First-principles data

According to r2SCAN+rVV10, cubic magnesium germanide has a mean atomic volume of 21.3 A^3/atom. At the PBE0 level, titanium dioxide (Fd$\bar{3}$m) (-1.5% equibiaxial strain in (110)) shows a computed band-gap energy of 5.70 eV. In the lab, unstrained TiO2 (anatase, I41/amd) shows a band gap of 3.2 eV. According to DFT-PBE, Ga2AlP3 (I-4m2) has a ρ of 3.442 g/cm3, an average nearest-neighbor distance of 2.382 angstrom, a lattice parameter a of 3.896 angstrom, a lattice parameter c of 16.49 angstrom and a P-site bond length averaged over the 4 nearest neighbours of 2.384 angstrom. According to DFT-PBEsol, Co$_{3}$Ge$_{3}$PtSi (Pm) has a DOS within ~0.2 eV of E$_{F}$ of 0.403 states/eV per atom. At the r2SCAN+D3(BJ)-ATM level, 10H-zinc sulfide (P6$_{3}$mc) (at p = 4.5 GPa) shows an electron band mass of 0.21 m0. When ZnS (phase not stated) at ambient pressure is measured, the electron mass is 0.28 m_e (300 K). At the PET-OMat-S (machine-learned potential) level, BiK$_{2}$S$_{4}$Sb (C2/m) shows a frequency of the lowest Γ-point optical mode (negative values denote imaginary frequencies) of -48.09 cm⁻¹. According to DFT-r2SCAN, BNi$_{4}$Y (P6/mmm) (+3.6% equibiaxial strain in (10$\bar{1}$0)) has a lattice parameter c of 7.130 angstrom, a ρ of 7.280 g/cm3, an average nearest-neighbor distance of 2.250 angstrom, a shortest bond length from B to its first coordination sphere of 2.030 angstrom, a longest B–X distance (X = first-shell neighbor) of 2.074 angstrom and a strain perpendicular to the (10$\bar{1}$0) plane of -2.633 %. At the PET-OMat-S+D3(BJ) (machine-learned potential) level, In$_{2}$N$_{5}$Sc$_{3}$ (R$\bar{3}$m) shows a heat of formation of -1.20 eV per atom.